* PdSr$_2$ (Pnma), (001) facet, 4.8 Å film: r²SCAN+SOC WF 2.24 eV
* ZnCaBaS$_3$ (Cmcm), neutral S$_{i}$ center, 36-atom cell, from the pure elements: r²SCAN+D3(BJ)-ATM defect formation energy 1.27 eV